First-principles data

| Crystal | Space group | Theory | Remark | Highest Γ-point phonon frequency [cm^-1] |
|---|---|---|---|---|
| NaTlS$_2$ | R$\bar{3}$m | r2SCAN meta-GGA | without LO-TO splitting | 263 |
| Rb$_2$SnAs$_2$ | Ibam | r2SCAN+rVV10 | without LO-TO splitting | 235 |